DFT (PBEsol) predicts that a (010) film of Ti5TaCo6 (about 12 Å thick ({110} on the underlying cubic axes), with Pt for the outermost Co) (remark: doubtful) has a mean NN distance of 2.555 angstrom, a thickness d from the bottommost to the topmost atom of 11.13 angstrom and a nearest-neighbour separation between a substitutional atom and the host film of 2.572 angstrom. DFT (PBEsol) predicts that a (100) surface slab of Fe₂Pd₈Ag (about 13 Å thick, orientation given in the ordered crystal's axes, with nickel in place of the outermost iron) has a mean NN distance of 2.580 angstrom, a thickness d from the bottommost to the topmost atom of 11.96 angstrom and a nearest-neighbour separation between a substitutional atom and the host film of 2.429 angstrom. r2SCAN+D3(BJ) gives a sheet of In2S3 in Pbam (2 layers) a mean NN distance of 2.489 angstrom, a thickness d from the bottommost to the topmost atom of 8.233 angstrom and a mean interlayer distance of 4.843 angstrom. rev-vdW-DF2 predicts that a two-dimensional (2D) nanosheet of GeBiGaTe₄ in R3m, No. 160 (thickness 1 layer) has a mean NN distance of 2.926 angstrom, a thickness d from the bottommost to the topmost atom of 10.66 angstrom and a cell length a of 4.201 angstrom. DFT (r2SCAN) gives a (0 1 0) slab of ordered Ga₀.₅Al₀.₅As₀.₅Sb₀.₅ in Cm, No. 8 (13.3 Å slab) a mean NN distance of 2.613 angstrom, a distance between the top and bottom atomic planes of the slab of 11.48 angstrom and a minimum distance between any two atoms of 2.495 angstrom. DFT (PBEsol) gives a (001) surface slab of Pd₂Al (about 15 Å thick, with gold in place of the outermost palladium) a mean NN distance of 2.577 angstrom, a thickness d from the bottommost to the topmost atom of 13.24 angstrom and a nearest-neighbour separation between a substitutional atom and the host film of 2.664 angstrom. DFT (r2SCAN) predicts that a (1 1 0) slab of TiNb in P4/mmm, No. 123 (7.2 Å slab) has a mean NN distance of 2.762 angstrom, a distance between the top and bottom atomic planes of the slab of 4.825 angstrom and a minimum distance between any two atoms of 2.706 angstrom. DFT (r2SCAN) gives the (100) surface of PdAuAg4 in C2/m (8.5 Å film) a mean NN distance of 2.795 angstrom, a distance between the top and bottom atomic planes of the slab of 6.986 angstrom and a minimum distance between any two atoms of 2.778 angstrom. hybrid DFT (HSE06) gives the (100) surface of Cd4MnS4Se in I-4 (13.8 Å film) a mean NN distance of 2.450 angstrom, a distance between the top and bottom atomic planes of the slab of 13.36 angstrom and a minimum distance between any two atoms of 2.325 angstrom. DFT (r2SCAN) gives a (0 0 1) slab of Mo₂IrNiGe₂ in P-4m2, No. 115 (18.9 Å slab) a mean NN distance of 2.537 angstrom, a distance between the top and bottom atomic planes of the slab of 16.58 angstrom and a minimum distance between any two atoms of 2.490 angstrom. rVV10 predicts that a two-dimensional (2D) nanosheet of Hf₂VS₃Se₃ in Cm, No. 8 (thickness 1 layer) has a mean NN distance of 2.527 angstrom, a thickness d from the bottommost to the topmost atom of 3.283 angstrom, a cell length a of 3.613 angstrom and a cell length b of 18.86 angstrom. DFT (PBEsol) gives a (001) surface slab of Au₃Cu₂ (~13 Å thick ({111} of the parent tetragonal lattice), outermost Au replaced by Pd) a mean NN distance of 2.579 angstrom, a thickness d from the bottommost to the topmost atom of 11.85 angstrom and a nearest-neighbour separation between a substitutional atom and the host film of 2.498 angstrom. DFT (PBEsol) gives a (110) surface slab of HfCu₂In (about 9 Å thick, with gold in place of the outermost copper) a mean NN distance of 2.710 angstrom, a thickness d from the bottommost to the topmost atom of 7.589 angstrom and a nearest-neighbour separation between a substitutional atom and the host film of 2.742 angstrom. DFT (r2SCAN) gives a (11-20) slab of Ba₄PdCuZn₂ in P-6m2, No. 187 (6.7 Å slab) a mean NN distance of 2.878 angstrom, a distance between the top and bottom atomic planes of the slab of 4.647 angstrom and a minimum distance between any two atoms of 2.435 angstrom. r2SCAN+D3(BJ) predicts that a two-dimensional (2D) nanosheet of NbTi₂Sn₂S₁₀ in C2/m, No. 12 (thickness 1 layer) has a mean NN distance of 2.443 angstrom, a thickness d from the bottommost to the topmost atom of 2.909 angstrom, a cell length a of 3.501 angstrom and a cell length b of 31.28 angstrom. DFT (PBEsol) gives a (110) film of LaAlGe (about 8 Å thick, with Zn for the outermost Al) a mean NN distance of 2.667 angstrom, a thickness d from the bottommost to the topmost atom of 6.045 angstrom and a nearest-neighbour separation between a substitutional atom and the host film of 2.485 angstrom. DFT (PBEsol) gives a (0 0 1) slab of YbAuIn₂ in Cmcm, No. 63 (11.3 Å slab) a mean NN distance of 2.902 angstrom, a distance between the top and bottom atomic planes of the slab of 10.65 angstrom and a minimum distance between any two atoms of 2.786 angstrom. DFT (r2SCAN) gives the (110) surface of La3GaO in P4/mmm (8.0 Å film) a mean NN distance of 2.601 angstrom, a distance between the top and bottom atomic planes of the slab of 5.871 angstrom and a minimum distance between any two atoms of 2.379 angstrom. DFT (r2SCAN) gives the (100) surface of SrMg2SnSi in I4mm (6.9 Å film) a mean NN distance of 2.833 angstrom, a distance between the top and bottom atomic planes of the slab of 4.920 angstrom and a minimum distance between any two atoms of 2.578 angstrom. hybrid DFT (HSE06) predicts that the (100) surface of Cs2CaClI3 in Immm (10.7 Å film) has a mean NN distance of 3.205 angstrom, a distance between the top and bottom atomic planes of the slab of 8.777 angstrom and a minimum distance between any two atoms of 2.622 angstrom. DFT (PBEsol) gives a (11-20) slab of LiUO₃ in R3c, No. 161 (8.1 Å slab) a mean NN distance of 1.966 angstrom, a distance between the top and bottom atomic planes of the slab of 7.092 angstrom and a minimum distance between any two atoms of 1.901 angstrom. hybrid DFT (HSE06) gives a (1 1 0) slab of Ti₂FePtSb₂ in I-42d, No. 122 (4.3 Å slab) a mean NN distance of 2.288 angstrom, a distance between the top and bottom atomic planes of the slab of 2.899 angstrom and a minimum distance between any two atoms of 1.864 angstrom. DFT (PBEsol) gives a (101) surface slab of CoAu₅ (≈11-Å-thick layer, film plane {331} in the underlying cubic frame, outermost Au exchanged for Ni) a mean NN distance of 2.543 angstrom, a thickness d from the bottommost to the topmost atom of 9.414 angstrom and a nearest-neighbour separation between a substitutional atom and the host film of 2.369 angstrom. DFT (r2SCAN) predicts that a (1 0 0) slab of SrPd₂P₄ in I4/mmm, No. 139 (3.4 Å slab) has a mean NN distance of 2.406 angstrom, a distance between the top and bottom atomic planes of the slab of 3.136 angstrom and a minimum distance between any two atoms of 2.221 angstrom. DFT (r2SCAN) predicts that a (1 0 0) slab of Nb₆PtGa in I4/mmm, No. 139 (7.1 Å slab) has a mean NN distance of 2.736 angstrom, a distance between the top and bottom atomic planes of the slab of 5.535 angstrom and a minimum distance between any two atoms of 2.674 angstrom. DFT (r2SCAN) predicts that a (1 1 0) slab of SrLa₂Ag in P4mm, No. 99 (10.6 Å slab) has a mean NN distance of 3.246 angstrom, a distance between the top and bottom atomic planes of the slab of 8.537 angstrom and a minimum distance between any two atoms of 3.089 angstrom. DFT (r2SCAN) gives a (0 0 1) slab of Tl₂CdGeS₄ in I-42m, No. 121 (13.0 Å slab) a mean NN distance of 2.497 angstrom, a distance between the top and bottom atomic planes of the slab of 12.61 angstrom and a minimum distance between any two atoms of 2.188 angstrom. DFT (PBEsol) predicts that a (1 0 0) slab of CeAu₄Zn₂ in I4/mmm, No. 139 (6.9 Å slab) has a mean NN distance of 2.745 angstrom, a distance between the top and bottom atomic planes of the slab of 5.973 angstrom and a minimum distance between any two atoms of 2.640 angstrom. DFT (r2SCAN) predicts that a (1 0 0) slab of Y₂Sb in P4/nmm, No. 129 (8.8 Å slab) has a mean NN distance of 3.129 angstrom, a distance between the top and bottom atomic planes of the slab of 7.318 angstrom and a minimum distance between any two atoms of 3.082 angstrom. DFT (r2SCAN) predicts that the (11-20) surface of Ti3VCN3 in R3m (5.9 Å film) has a mean NN distance of 1.969 angstrom, a distance between the top and bottom atomic planes of the slab of 4.508 angstrom and a minimum distance between any two atoms of 1.880 angstrom. DFT (r2SCAN) gives a (1 1 0) slab of BaPdSn in P2₁3, No. 198 (10.0 Å slab) a mean NN distance of 2.785 angstrom, a distance between the top and bottom atomic planes of the slab of 8.971 angstrom and a minimum distance between any two atoms of 2.562 angstrom. DFT (r2SCAN) gives a (10-11) slab of Pt₆Zn₈Al in R-3, No. 148 (11.7 Å slab) a mean NN distance of 2.497 angstrom, a distance between the top and bottom atomic planes of the slab of 10.01 angstrom and a minimum distance between any two atoms of 2.456 angstrom.